According to DFT-PBEsol, the Na$_3$SmBr$_6$ (11$\bar{2}$0) surface in R$\bar{3}$ (film thickness 3.7 Å) has an average distance from each atom to its closest neighbor of 2.830 Å, a film thickness (nucleus to nucleus) of 4.494 Å and a shortest interatomic distance d$_{min}$ of 2.800 Å. At the DFT-r2SCAN level, the MoMnAs (110) surface in F$\bar{4}$3m (film thickness 11.9 Å) (remark: doubtful) shows an average distance from each atom to its closest neighbor of 2.409 Å, a film thickness (nucleus to nucleus) of 10.20 Å and a shortest interatomic distance d$_{min}$ of 2.307 Å. At the DFT-PBEsol level, a (100)-oriented slab of RuIr$_2$Co (approximately 8 Å in thickness, {110}-oriented in the parent tetragonal frame, nickel in place of the outermost ruthenium) (remark: doubtful) shows an average distance from each atom to its closest neighbor of 2.520 Å, a thickness d from the bottommost to the topmost atom of 5.428 Å and a nearest-neighbour distance from a substitution site to the rest of the slab of 2.505 Å. At the DFT-r2SCAN level, the AuAg$_2$Sn (100) surface in I$\bar{4}$m2 (film thickness 6.5 Å) shows an average distance from each atom to its closest neighbor of 2.857 Å, a film thickness (nucleus to nucleus) of 4.761 Å and a shortest interatomic distance d$_{min}$ of 2.816 Å.